First-principles data

| Formula | Symmetry | Case | Theory | Atomic volume [Å^3/atom] |
|---|---|---|---|---|
| monoclinic Cu₃Ni₃Sn₂ | No. 6 | (010) in-plane biaxial strain of +2.4% | PBEsol | 13 |
| cubic KBaP | No. 216 | - | HSE06 | 37 |